Calculated properties

Formula, Space group, Functional, Result
Hf2(CN2)N2, P-3m1, HSE06, computed E_g^dir 3.84 eV; ρ 8.19 g/cm³; decomposition energy (negative if stable) -7 meV per atom
SrZrO₃, R3̄, HSE06, computed E_g^dir 6.39 eV
KBiTeS, F-43m, HSE06, computed E_g^dir 2.02 eV; computed band gap with SOC 1.08 eV
K₂Ge(PO₄)₂, P3̄, HSE06, computed E_g^dir 6.53 eV